Calculations on the aqueous cleavage of the Si-N bond of SiF2-NH in the ring SiF2NH(SiH2NH)2 (a cluster model of silicon nitride) by HF with H3O⁺ (3 further explicit waters, etchant at 1 mol/L, its parts already together, associative path) with ωB97M-V/C-PCM//B3LYP-D4 (remark: this method missed its lab check; the change with temperature is unreliable; rough, as its top isn't a saddle; ωB97M-V's Si-N barriers are far below those from measured etch rates) yield a log10 of the Eyring rate per bond in s⁻¹ (80 °C, 1 mol/L of preassociated etchant) of 7.2.
Calculations on the aqueous cleavage of the Si-H bond of SiH-H on an edge of a ten-atom cage cut from silicon and capped with H, as on a (100) face (a cluster model of silicon) by OH⁻ (3 further explicit waters, etchant at 1 mol/L, associative path) with ωB97M-V/C-PCM//B3LYP-D4 (remark: this method missed its lab check; the change with temperature is unreliable) yield a log10 of the Eyring rate per bond in s⁻¹ (80 °C, 1 mol/L of etchant) of 1.3.
Calculations on the aqueous oxidation of the Si-Ge bond of SiH(GeH3)2-GeH3 (a cluster model of SiGe) by HO2⁻ (3 further explicit waters, etchant at 1 mol/L, multistep oxidation) with LC-ωPBE-D3(BJ)/SMD//B3LYP-D4 (remark: this method missed its lab check; the change with temperature is unreliable; ωB97M-V's barriers for Ge and SiGe are far above those from measured etch rates) yield a log10 of the Eyring rate per bond in s⁻¹ (80 °C, 1 mol/L of etchant) of -2.3.
With r²SCAN-D4/SMD//B3LYP-D4, we obtain for the aqueous hydrolysis of the silicon model compound Si(SiH3)(OH)F-SiH3 at the Si-Si bond (3 further explicit waters, in pure water, associative path) (remark: this method missed its lab check; the change with temperature is unreliable) a log10 of the Eyring rate per bond in s⁻¹ (80 °C, in pure water) of 0.7 and a log10 of the Eyring rate per bond in s⁻¹ (160 °C, in pure water) of 1.4.